Computed values

* Sr2Pd (space group I4/mcm), (101) surface, 12.7 Å film: HSE (remark: doubtful: it includes the strain energy of another functional's geometry) surface energy 0.45 J/m²
* orthorhombic NbTa2AsP2 (010) (space group #38), film 5.0 angstroms in thickness: GGA-PBEsol surface energy 2.63 J/m²
* hexagonal MoScC2 (11-20) (space group #194), film 4.7 angstroms in thickness: HSE (remark: doubtful: it includes the strain energy of another functional's geometry) surface energy 2.69 J/m²
* rhombohedral Bi2CaLi2Na2 (11-20) (space group #166), film 12.3 angstroms in thickness: r²SCAN surface energy 0.47 J/m²